Computed values

crystal	symmetry	functional	vt (polycrystal) [km s⁻¹]	θD from the mean sound velocity [K]
monoclinic GaAl3N3P	Cm, monoclinic	HSE	4.863	688.1
monoclinic Hf2ZrSeS5	Cm, monoclinic	PET-MAD-S 1.6 (machine-learned potential)	2.481	286.9
triclinic Cu2CdGeSeS3	P1, triclinic	PET-OMat-S (machine-learned potential)	2.333	281.0
rhombohedral Ti-Nb-Ru compound Ti3NbRu	R3m, rhombohedral	PET-OMat-S (machine-learned potential)	2.691	355.0
CeTaSbO	P4/nmm	GGA-PBEsol	2.401	296.1
monoclinic ordered Ti2Mg0.25Cd0.75	C2/m, monoclinic	GGA-PBEsol	2.519	322.7
tetragonal Cs4Sr4P2BiAs	I4mm, tetragonal	GGA-PBEsol	1.365	132.1
orthorhombic Y-Pt-Ni compound Y2Pt2Ni	Immm, orthorhombic	GGA-PBEsol	1.715	215.3
orthorhombic YTeF	Cmcm, orthorhombic	GGA-PBEsol	2.099	241.5
monoclinic ordered Ba0.25Ca0.75PAs	Cm, monoclinic	r²SCAN	2.575	297.8
Zr3Co6AlIn2	Immm	PET-OMat-S (machine-learned potential)	3.052	410.5
monoclinic ordered Ba0.5Ca0.5AgAs0.5P0.5	C2/m, monoclinic	GGA-PBEsol	2.442	283.2
Ga2Al2Te3SSe2	P1	MACE-MPA-0 (machine-learned potential)	1.956	210.0
AuPd2	Immm	r²SCAN	1.565	210.2
HfTi3Mo2Pt2	I4mm	MACE-MPA-0 (machine-learned potential)	2.295	302.1
orthorhombic Ca2AgAuCu2Si4	C222, orthorhombic	PET-OMat-S (machine-learned potential)	2.714	345.0
monoclinic PbZn4Te2Se3	Cm, monoclinic	GGA-PBEsol	1.554	174.1
monoclinic In2Al4N3P3	Cm, monoclinic	PET-MAD-S 1.6 (machine-learned potential)	3.806	495.9
monoclinic lanthanum yttrium tantalum oxide LaYTa2O8	C2, monoclinic	GGA-PBEsol	2.966	421.8
Ge7C3	Imm2	GGA-PBEsol	3.434	452.7
trigonal Al3PAs2	P3m1, trigonal	GGA-PBEsol	3.560	420.7
monoclinic ordered Cd0.75Hg0.25Se0.25S0.5Te0.25	Cm, monoclinic	Stillinger-Weber (force field)	2.156	236.4
monoclinic ordered LiInSe0.5S1.5	C2, monoclinic	GGA-PBEsol	2.034	237.7
monoclinic ordered Cd0.25Hg0.75SnS	Cm, monoclinic	GGA-PBEsol	1.137	129.6